Task: estimate the LDA result for a neutral Ga-on-As antisite (site 1 of 3) in monoclinic ordered Ga0.625Al0.375P0.625As0.375 (No. 6) (32-atom host supercell).
Answer: maximum local spin moment 0.000 μ_B

Task: estimate the r2SCAN result for hexagonal YAuIn (No. 189).
Answer: a 7.675 Å, unit cell dimension c 4.025 Å, mass per unit volume 9.722 g/cc, average nearest-neighbor distance 2.925 Å and minimum distance between any two atoms 2.827 Å
Measurements on it find a = 7.69 Å (Fe2P type, X-ray powder diffraction).

Task: estimate the MS2 result for a substitutional P impurity at the Te site in tetragonal LaBiTe (No. 129) (sublattice concentration 1/8) (remark: doubtful: it includes the strain energy of another functional's geometry).
Answer: substitutional energy 1.69 eV

Q: What does PBEsol give for the (100) tetragonal CaRuB surface (No. 129) (d_slab = 9.9 Å)?
A: The E_vac − E_F is 3.56 eV.